{"compound": "α-Al₂O₃", "system": "Rh at an interstitial site, charge -1, atom: Al with 5 O at 1.77 to 2.13 Å and 1 Rh at 2.20 Å, 2.1 Å from the defect", "method": "DFT-r2SCAN", "net Bader charge on Al in the ground state [e]": 2.44, "shift in the QTAIM atomic charge of Al from its value in the defect-free crystal [e]": -0.07}